compound & space group & theory & remark & heat of formation [eV atom⁻¹] \\
\hline
Y2TiAu6 & P6/mmm & DFT-LDA & doubtful: it includes the strain energy of another functional's geometry & -0.56 \\
MnRu5Co6 & Cmmm & HSE & doubtful: it includes the strain energy of another functional's geometry & 0.29 \\
Al4P3As & R3m & PET-OMat-S+D3(BJ) (machine-learned potential) & - & -0.53 \\
Al$_{6}$WNb & C2/m, #12 & MACE-MPA-0 (machine-learned potential) & - & -0.31 \\
Fe$_{5}$Ge & P$\bar{3}$m1, #164 & SCAN & doubtful & -0.13 \\
AgKRbAs & P2$_{1}$/m, #11 & GGA-PBEsol & - & -0.36 \\
Pb$_{3}$In$_{3}$Ir$_{4}$ & P2/m, #10 & HSE & - & -0.01 \\
SnK$_{2}$Cl$_{4}$I$_{2}$ & I4/mmm, #139 & PBEsol+D3(BJ) & - & -1.50 \\
Pt$_{5}$SSe$_{8}$Te & P3m1, #156 & rev-vdW-DF2 & - & -0.37 \\
Ta$_{6}$CN$_{5}$ & Amm2, #38 & PET-MAD-S 1.6 (machine-learned potential) & - & -1.15 \\
Pt$_{2}$Zr$_{3}$S$_{7}$Se$_{3}$ & P3m1, #156 & rev-vdW-DF2 & - & -1.13 \\
AlPd$_{6}$Ta & P4/mmm, #123 & WC & doubtful: it includes the strain energy of another functional's geometry & -0.62 \\